atomic O on bare m-HfO₂ (1̄11), 0.76/nm² coverage by r2SCAN+rVV10 → q_ads (Bader, net) -0.64 e, change in vacuum level on adsorption 0.06 eV, absolute Hirshfeld spin moment of the adsorbate 0.00 μB
the aqueous cleavage of the Si-B bond of SiH2(OH)-BH3⁻ (a cluster model of boron-doped silicon) by HF, 3 further explicit waters, etchant at 1 mol/L, direct path with no adduct by ωB97M-V/SMD//B3LYP-D4 (remark: this method missed its lab check) → relative Gibbs energy of the pre-reactive complex (25 °C, separated reactants as zero) 19.6 kJ mol⁻¹, free energy ΔG at 25 °C of the first activated complex, for transfer of H, taking the separated reactants as zero 79.5 kJ mol⁻¹, Gibbs energy change on forming the intermediate (bond not yet broken) from the isolated reactants at 25 °C 20.9 kJ mol⁻¹, Gibbs free energy of the product complex relative to the separated reactants at 25 °C -91.0 kJ mol⁻¹
molybdenum thermal ALD on the Mo(321) surface by alternating MoO₂I₂ and NH₃ pulses, doses: 10 Pa for 2 s then 100 Pa for 10 s, with 5 s purges by a mean-field microkinetic model on rev-vdW-DF2 (worse than guessing on published processes) (remark: this model missed its lab check; every site acts as a step edge in the model; saturation is unsure, as dense layers rebuild the surface; no growth of Mo, with solid MoN favoured; that may be false, as this functional puts deposition too far uphill) → net Mo deposition per ALD cycle at 100 °C 0.00 atoms/nm²
AlRu (No. 221), sheared along [001] on (110), cell otherwise free to relax by r²SCAN (remark: run without spin, though a magnetic state lies lower at the highest stress; past the first instability in r2SCAN) → shear stress (true) at 21% applied shear strain 18.7 GPa, shear stress (true) at 24.5% applied shear strain 18.7 GPa, shear stress (true) at 28% applied shear strain 18.3 GPa
O interstitial in low-density amorphous InGaZnO₄ (5.53 g/cm³), site with a peroxide configuration at q = 0, O–Ga = 1.87 Å and O–Zn = 1.95 Å on one O, O–Zn = 1.96 and 2.19 Å on the other by HSE06 (remark: a learned potential made the glass; not checked against measurements, and a related check on crystals missed; a single hole may be bound too weakly; one site in one model) → (−1/−2) CTL below the CBM 0.93 eV, (−1/−2) CTL above the VBM 1.68 eV
HfF₄ (100) with one HfF₄ unit added, reaction HfCl* + F* + HCl(g) → HfCl2* + HF(g) at the added Hf atom (originally bonded to 6 F), surface unit cell of 1.52 nm² by RPBE//r2SCAN+rVV10 (remark: not checked against measurements) → ΔE_uptake of the ligand 0.88 eV
amorphous Ga-Zn-O with Ga:Zn = 1:5, O atom (neighbours Zn at 1.90 Å (which has 4 O), Zn at 1.91 Å (4 O), Zn at 1.93 Å (4 O); 2.64 Å from the defect) at interstitial H (charge -1; as H on metal; nearest metals Zn at 1.6 Å, Zn at 1.7 Å, Zn at 2.2 Å, Zn at 2.8 Å and Zn at 3.2 Å) by r²SCAN (remark: such values missed their lab check; a learned potential made the glass; usually not the lowest form at this charge; includes a lasting rearrangement of the glass) → NQCC C_Q for ¹⁷O 4.72 MHz, asymmetry parameter of the nuclear quadrupole interaction 0.52
gas-phase reaction e + GeBr₃I → GeBr₂I + Br⁺ + 2e by B2GP-PLYP-D3(BJ)//ωB97X-D3(BJ) (remark: not checked against measurements) → 0 K thermochemical threshold energy 14.69 eV
W (110), bare, (cyclopentadienyl)tris(dimethylamido)hafnium adsorbed on a full inhibitor layer of benzaldehyde (bound by benzaldehyde → C7H5O* + ½ H2; 2.0 per nm²), 1.48 nm² surface unit cell by transition-state theory on rev-vdW-DF2//r2SCAN+rVV10 (remark: not checked against measurements; with estimated vibrations) → E_a(molecular desorption, 250 °C) in the Arrhenius rate law 0.69 eV, log10 of the first-order rate constant for molecular desorption in s⁻¹ at 150 °C 10.9, log10 of the first-order rate constant for molecular desorption in s⁻¹ at 250 °C 12.5
Hf2Si (I4/mcm), off-center O on Si's site by RPBE (remark: not checked against measurements) → E_f − E_f,min for O sites, Hf-rich limit bounded by zero native defect formation energy 0.00 eV, E_f − E_f,min for O sites, Si-rich limit bounded by zero native defect formation energy 3.99 eV, formation energy relative to the most stable O site, at the midpoint of the chemical potential range 1.96 eV
wurtzite AlN alloyed with Ca and Ti at 8.33% and 8.33% of the cation sites, respectively, (0001)-oriented film at +3% biaxial strain, single Al₄₀Ca₄Ti₄N₄₈ special quasirandom structure by LDA (remark: the same calculation in r2SCAN+rVV10 missed its lab check) → ε_∞,⊥ 5.17, ε∞ (E ∥ c) 5.50
gas-phase ion-pair production with cation rearrangement (e⁻ + ZnCl(OCH₂CF₃) → Zn(OCH₂CF₃)⁺ + Cl⁻ + e⁻) by B2GP-PLYP-D3(BJ)//ωB97X-D3(BJ) (remark: not checked against measurements) → 0 K thermochemical threshold energy 9.21 eV
a free-standing (100) film of 4 cation layers cut from monoclinic (P21/c) Hf0.5Zr0.5O2, Hf and Zr in alternate planes, bare by HSE06 on r2SCAN+rVV10 geometries (remark: not checked against measurements; the k-mesh can miss a band edge) → electron affinity E_vac − E_C (bulk E_C, avg. of both faces) 3.22 eV
gas-phase reaction e + AlHFCl → AlFCl + H⁺ + 2e by PBE0-D3(BJ)//ωB97X-D3(BJ) (remark: not checked against measurements) → 0 K thermochemical threshold energy 17.03 eV
lone Rh adatom on the bare (010) face of NiSi (space group No. 62 in the Pnma setting, b shortest) by RPBE (remark: the same calculation in r2SCAN+rVV10 missed its lab check on barriers; probably depends on the cell's size; the thin slab distorts; the surface is metastable, as it has a lower form) → adatom migration barrier for hopping in the most favourable direction 1.120 eV
aqueous [Al(HO2)(OH)(H2O)4]⁺, octahedral, singlet, ligand bound by 1 O, protonated at O; ligand, in any protonation state: peroxide by ωB97M-V/SMD//B3LYP-D4 with no outer waters → HOMO energy -9.914 eV, ε_LUMO (orbital may be diffuse) 0.427 eV, continuum solvation energy -404.7 kJ mol⁻¹, dipole moment relative to the centre of mass 12.77 D
gas-phase bond fission of CrO₂Br₂ yielding CrOBr₂ + O by CCSD(T)//ωB97X-D3(BJ) (remark: not checked against measurements; some of this molecule's thresholds have a large triples correction; spin-contaminated) → bond dissociation energy at 0 K 4.54 eV
the aqueous reaction H2O2 + Zr(OH)3(OZr(OH)3) → Zr(OH)3(OOH) + Zr(OH)4, undissociated molecules at 1 mol/L in pure water, no explicit solvent by PBE0-D3(BJ)/SMD//B3LYP-D4 (remark: checked against only a few measurements) → Δ_rG(25 °C) 6.0 kJ mol⁻¹
interfacial H in the Rh(111)/Ti-TiN(111) coincidence interface (Ti-terminated TiN), 1 solute per 1.00 nm², 16:13 surface unit cell match, twist angle 13.9°, TiN strain -0.4% and -0.4% by GGA-PBEsol (remark: the same calculation in r2SCAN missed its lab check; an idealized interface, with no sites tried inside the TiN; the conductor would break within itself first) → Rice-Wang change in work of separation per solute atom, solute on the TiN fracture surface (negative if embrittling) -1.18 eV
gas-phase abstraction Pt(MeCp)(CH3)3 + H → Pt(cyclo[C(CH2)CHCHCHCH])(CH3)3 + H2 by ωB97M-V//ωB97X-D3(BJ) (remark: this method missed its lab check on activation energies) → 298 K activation enthalpy for the doublet channel measured from the separated-reactant asymptote 27.6 kJ mol⁻¹
gas-phase dissociation GeMe(vinyl)⁺ → Ge(vinyl)⁺ + CH3 by ωB97M-V//ωB97X-D3(BJ) (remark: not checked against measurements) → ΔE of dissociation at 0 K 1.68 eV
the gas-phase dissociative ionization e⁻ + B(NMe2) → B + NMe2⁺ + 2 e⁻ by r2SCAN-D4//ωB97X-D3(BJ) (remark: not checked against measurements; a ground state's spin is unsure; the ion is taken intact, though it has a lower isomer) → 0 K thermochemical threshold energy 13.58 eV
fourth transition state in the aqueous cleavage of the Si-N bond of Si(NHSiH3)2F-NHSiH3 (a cluster model of silicon nitride) by HF with H3PO4, 3 further explicit waters, etchant at 1 mol/L, its parts already together, associative path; at this point: 2 H transfers by B3LYP-D4/C-PCM → Si–N_LG distance (LG: leaving group) 1.953 Å, modulus of the imaginary frequency ω_i 680 1/cm
gaseous Se(iPr)2, name: diisopropylselenium by CCSD(T)//ωB97X-D3(BJ) (remark: not checked against measurements) → IE_ad 7.94 eV
amorphous Ga-Zn-O with Ga:Zn = 1:1, H atom (neighbours Zn at 1.63 Å (which has 2 O), Zn at 1.64 Å (3 O); nearest O at 2.76 and 2.82 Å) at an O vacancy holding one H (charge 0; as H on metal; the missing O was bonded to 1 Ga and 3 Zn; nearest metals Zn at 1.7 Å, Zn at 2.0 Å, Ga at 2.2 Å, Zn at 2.7 Å and Ga at 3.3 Å) by LAK on r2SCAN geometries (remark: not checked against measurements; a learned potential made the glass; this form is never the stable one in HSE06) → isotropic hyperfine constant A_iso of ¹H 110 MHz, weakest principal hyperfine coupling to the hydrogen-1 nucleus 107 MHz, ¹H A-tensor principal value (middle by absolute value) 108 MHz, ¹H hyperfine coupling tensor principal component (largest in magnitude) 114 MHz
α-cristobalite SiO2(101) with 4.9 single silanols per nm², etch step (*O)3GeF + HF(g) + H2O(g) → (*O)2GeF2 + *OH + H2O(g) (HF breaking the Ge-O back bond, with H2O as the proton's relay; Ge in place of the reacting Si atom), 1.63 nm² cell by HSE06-D3(BJ)//r2SCAN+rVV10 (remark: r2SCAN+rVV10 missed its lab check on barriers; a barrierless path may exist; a higher saddle may lie on the way; a lower path may exist; the saddle covers only a later part of the step) → ΔE‡ relative to the adsorbed reactants 1.08 eV, saddle-point energy relative to the separated-reactant asymptote -0.24 eV
the reaction NO* → N* + O* on Si-terminated tetragonal MoSi2(112) by harmonic transition-state theory on r2SCAN+rVV10//rev-vdW-DF2 (remark: the same calculation in rev-vdW-DF2 missed its lab check on barriers; the surface itself rearranges) → base-10 logarithm of the forward reaction rate constant in s⁻¹ at 200 °C 11.3, base-10 logarithm of the forward reaction rate constant in s⁻¹ at 300 °C 11.7, base-10 logarithm of the forward reaction rate constant in s⁻¹ at 400 °C 11.9, log10 of the reverse rate constant in s⁻¹ at 300 °C, per site at unit coverages -13.2
amorphous In-Zn-O with In:Zn = 5:1, In atom (bonded to 6 O; 3.77 Å from the defect) at an O vacancy (charge 0; the missing O was bonded to 4 In; nearest metals In at 2.0 Å, In at 2.1 Å, In at 2.3 Å, In at 2.4 Å and In at 3.5 Å) by r²SCAN (remark: such values missed their lab check, which had only other elements; a learned potential made the glass; it may ionize in a larger cell) → QCC C_Q for In-115 -110 MHz, asymmetry parameter of the nuclear quadrupole interaction 0.71
V_O–H complex near the a-HfO₂/a-InGaZn₄O₇ interface, 5.4 Å into the a-HfO₂ from interface 1 by HSE06 (remark: one site in one model; the passivant doesn't stay bonded at the defect; the defect moves or rebonds away from this site) → M_tot (spin) for charge state +3 0.00 μB, d_min of the H atom (bond to O, q = +3) 0.969 Å, IAO partial charge on H (charge state +3) 0.40 e
third transition state in the aqueous cleavage of the Si-N bond of Si(OH)3-NHSiH3 (a cluster model of silicon nitride) by acid hydrolysis with H3O⁺, 3 further explicit waters, etchant at 1 mol/L, associative path; at this point: Si-N breaks by B3LYP-D4/C-PCM → Si–N_LG distance (LG: leaving group) 2.397 Å, modulus of the imaginary frequency ω_i 185 1/cm
polar orthorhombic (Pca21) Hf0.5Zr0.5O2 with Al on 12.5% of the cation sites and Nb on 12.5% of the cation sites, stress-free, one quasi-random Hf12Zr12Al4Nb4O64 cell, uniform polarization reversal with the polar and spacer layers swapping roles by LDA (remark: not checked against measurements) → ΔE(reversed − initial), same dopant site occupancy 10.7 meV per formula unit, spontaneous polarization P_s (half the switched charge along c) 46.4 μC/cm²
amorphous oxide with a metal composition of In:Ga:Zn = 1:4:1, O atom (neighbours Zn at 1.89 Å (which has 4 O), Ga at 2.03 Å (5 O), Ga at 2.29 Å (5 O); H at 0.995 Å; 1.0 Å from the defect) at interstitial H (charge 0; as a hydroxyl; nearest metals Ga at 2.1 Å, Ga at 2.4 Å, Zn at 2.4 Å, Ga at 2.6 Å and Ga at 3.3 Å) by HSE06 on r2SCAN geometries (remark: not checked against measurements; a learned potential made the glass; it may ionize in a larger cell; this form is never the stable one in HSE06) → A_iso(¹⁷O) -80.0 MHz, oxygen-17 principal hyperfine parameter A of smallest magnitude -68.0 MHz, ¹⁷O hyperfine coupling A_yy (intermediate-magnitude principal value) -68.0 MHz, ¹⁷O hyperfine tensor eigenvalue of greatest magnitude -106 MHz